Calculated properties

Fe8Co (space group I4/mmm), (001) surface by DFT (r2SCAN) -> surface energy σ 2.5 J m-2
triclinic TiV5(120) (space group P-1, #2) by DFT (r2SCAN) -> surface energy σ 2.2 J m-2
tetragonal InAlBi2 (space group I-42d, #122) by r2SCAN+rVV10, harmonic -> min. optical phonon freq. at Γ (DFT-r2SCAN, neg. if imag.) 29 cm⁻¹, r2SCAN maximum zone-center phonon frequency without the nonanalytic correction 289 cm⁻¹, lowest phonon frequency at cell-doubling wave vectors from r2SCAN (negative values denote imaginary modes) 26 cm⁻¹, r²SCAN minimum phonon frequency (negative if imaginary, otherwise set to 0) 0 cm⁻¹, maximum phonon wavenumber at the r2SCAN level 289 cm⁻¹, mode-averaged phonon frequency ω_avg from the r2SCAN meta-GGA 132 cm⁻¹
hexagonal BaRh3Sn2(21-31) (space group P6/mmm, #191) by DFT (r2SCAN) -> WF 3.5 eV